InAlP2 [P-4m2, No. 115], +1% equibiaxial strain in (001), other strain components zero by GGA-PBE -> energy relative to the unstrained cell 2.263 meV/atom, mean in-plane stress, positive in tension 1.537 GPa
GdRu2 [Fd-3m], -1.2% biaxial strain in the (001) plane by PET-OMat-S (machine-learned potential) -> energy relative to the unstrained cell 0.492 meV/atom, mean in-plane stress, positive in tension -0.323 GPa
GaAlN2 [Cm], Cm order with 44% unlike pairs by PBE+D3 -> theoretical band gap 2.72 eV
PtNiCu [P3m1] by MACE-MPA-0 (machine-learned potential) (remark: without LO-TO splitting) -> highest zone-center phonon 241 cm-1
LaMnCo [Imma, No. 74], -1.5% (001) biaxial strain by GGA-PBE -> magnetic moment 1.03 μB/atom
CuCo2Ni [P3m1, No. 156] by PET-OMat-S (machine-learned potential) -> bulk modulus 175 GPa
MgZn2O3 [Cmc2_1, No. 36], -1% (010) biaxial strain by PET-OMAD-S+D3(BJ) (machine-learned potential) -> energy relative to the unstrained cell 1.243 meV/atom, mean in-plane stress, positive in tension -1.683 GPa
TaMoS4 [Pm, No. 6], +2.4% (001) biaxial strain by PBE+D3(BJ) -> density of states within about 0.2 eV of the Fermi level 0.426 states/eV per atom, energy relative to the unstrained cell 15.51 meV/atom, mean in-plane stress, positive in tension 5.837 GPa
Cs2AgGaF6 [Fm-3m, No. 225] by GGA-PBE -> Poisson's ratio (Hill average) 0.389, longitudinal speed of sound in a polycrystal 3.257 km/s, transverse speed of sound in a polycrystal 1.390 km/s, elastic Debye temperature 178.0 K
K2AgSbCl6 [Fm-3m, No. 225] by PET-OMat-S (machine-learned potential) -> volume 30.6 Å³/atom
In2AsSb [P-4m2, No. 115] by GGA-PBEsol -> shear modulus (Hill average) 22.41 GPa, Young's modulus (Hill average) 58.42 GPa, elastic constant C11 83.02 GPa, elastic constant C12 26.38 GPa, elastic constant C13 39.45 GPa, elastic constant C33 69.41 GPa
Sc2GaAlS6 [R3, No. 146], +2% [0001] uniaxial strain by PET-OMAD-S+D3(BJ) (machine-learned potential) -> energy relative to the unstrained cell 2.001 meV/atom, uniaxial stress, positive in tension 1.726 GPa
W2MoSi6 [C2/m], -0.75% uniaxial strain along [100] by rev-vdW-DF2 -> density of states within about 0.2 eV of the Fermi level 0.083 states/eV per atom
In3Cu5O4 [C2, No. 5] by GGA-PBE -> volume 17.7 Å³/atom
Mn6O [P-31m, No. 162], +1.5% uniaxial deformation along [0001], cell otherwise fixed by r²SCAN -> density of states within about 0.2 eV of the Fermi level 1.067 states/eV per atom, energy relative to the unstrained cell 3.387 meV/atom, uniaxial stress, positive in tension 7.060 GPa
Ba2CoMoO6 [Fm-3m] by MS2 -> magnetic moment 0.30 μB/atom